DFT results

Calculations on orthorhombic AuPd<sub>2</sub>La(001) surface [Pmma] (film thickness 6.8 Å) with SOGGA yield an E<sub>vac</sub> − E<sub>F</sub> of 3.7 eV.
Calculations on hexagonal Sn<sub>2</sub>Ga<sub>3</sub>NiY<sub>3</sub>(10-10) surface [P-62m] (film thickness 6.2 Å) with HSE03 (remark: doubtful) yield an E<sub>vac</sub> − E<sub>F</sub> of 3.6 eV.
With GGA-PBEsol, we obtain for the (100) surface of BaPd2Sn2 [P4/nmm] (9.5 Å film) an E<sub>vac</sub> − E<sub>F</sub> of 3.8 eV.
With HSE06 hybrid DFT, we obtain for tetragonal Ir<sub>4</sub>In<sub>2</sub>EuGe<sub>4</sub>(100) surface [I-42m] (film thickness 10.4 Å) an E<sub>vac</sub> − E<sub>F</sub> of 4.6 eV.
Calculations on a thin (010)-oriented layer of TiSi (about 8 Å thick, with tantalum in place of the outermost titanium) with GGA-PBEsol yield an E<sub>vac</sub> − E<sub>F</sub> of 4.0 eV.
With AM05, we obtain for monoclinic AlY<sub>4</sub>Cl<sub>5</sub>(010) surface [C2/m] (film thickness 5.6 Å) an E<sub>vac</sub> − E<sub>F</sub> of 2.6 eV.
Calculations on hexagonal CuPdSr<sub>2</sub>As<sub>2</sub>(11-20) surface [P-6m2] (film thickness 6.3 Å) with GGA-PBEsol yield an E<sub>vac</sub> − E<sub>F</sub> of 3.7 eV.
Calculations on a thin (100)-oriented layer of TaTiSi (≈11-Å-thick layer with the outermost Ti substituted by Zr, indices in the ordered crystal's lattice basis) with r2SCAN meta-GGA yield an E<sub>vac</sub> − E<sub>F</sub> of 3.9 eV.
Calculations on cubic Ir<sub>2</sub>FeMg(110) surface [Fm-3m] (film thickness 8.5 Å) with rVV10 yield an E<sub>vac</sub> − E<sub>F</sub> of 4.7 eV.
Calculations on the (110) surface of MoPt2Cu [P4/mmm] (7.8 Å film) with r2SCAN meta-GGA yield an E<sub>vac</sub> − E<sub>F</sub> of 4.9 eV.
Calculations on a free-standing 2D crystal of monoclinic Zr<sub>2</sub>HfSe<sub>3</sub>Te<sub>3</sub> [Cm] (number of layers: 2) with r2SCAN+SOC yield an E<sub>vac</sub> − E<sub>F</sub> of 5.0 eV.
With GGA-PBEsol, we obtain for orthorhombic Sc<sub>3</sub>Si(010) surface [Pnma] (film thickness 12.6 Å) an E<sub>vac</sub> − E<sub>F</sub> of 3.1 eV.